Computed values

We ran PBEsol on a (010)-oriented orthorhombic magnesium cadmium selenide MgCd2Se3 surface (Imm2) (6.4 Å thick layer) and found that its calculated direct band gap is 1.874 eV.
We ran HSE06 on a (010)-oriented orthorhombic CdHg2SeTe2 surface (Cmc21) (3.9 Å thick layer) and found that its calculated direct band gap is 1.878 eV.
We ran HSEsol on tetragonal Cd2ZnSeTe2 (I-4m2) and found that its calculated direct band gap is 1.367 eV.
We ran HSE06 on a (100)-oriented orthorhombic ordered ZnS0.6Se0.4 surface (Imm2) (7.7 Å thick layer) and found that its calculated direct band gap is 3.366 eV.
We ran r²SCAN on orthorhombic strontium cerium oxide Sr2CeO4 (Pbam) and found that its calculated direct band gap is 2.647 eV.
We ran r²SCAN on rhombohedral InGa4P4As (R3m) and found that its calculated direct band gap is 1.400 eV.
When a (110)-oriented tetragonal Ga2GeSe surface (I-42d) (8.1 Å thick layer) is calculated with HSE06, the calculated direct band gap is 1.595 eV.
We ran HSE06 on a (010)-oriented monoclinic cesium strontium tin selenide Cs2SrSn2Se4 surface (C2/m) (6.3 Å thick layer) (remark: doubtful: the cells may differ in a second way, such as a distortion that only some of them made, so their differences needn't come from the stated change) and found that its calculated direct band gap is 2.349 eV.